α-cristobalite SiO2(101) with a surface fluorine density of 4.9 nm⁻², etch step (*O)2SiF2 + COF2(g) → (*O)SiF3 + *OCOF (COF2 breaking the Si-O back bond; once the site has reacted with 1 HF), 1.63 nm² slab model | r²SCAN+rVV10 (remark: charges from the smooth valence density) | total Bader charge of the gas-derived atoms at the transition state: -0.25 e | net charge of the gas-derived atoms from Bader analysis of the adsorbed product state: -0.28 e
pristine (10-10) facet of β-phase Si3N4, etch step CH3Cl(g) → CH3 (on 1 N) + Cl (on 1 Si), with the surface's N-Si parted (CH3Cl breaking its C-Cl bond), 1.32 nm² slab model | r²SCAN+rVV10 (remark: charges from the smooth valence density) | total Bader charge of the gas-derived atoms at the transition state: -0.10 e | net charge of the gas-derived atoms from Bader analysis of the adsorbed product state: -0.32 e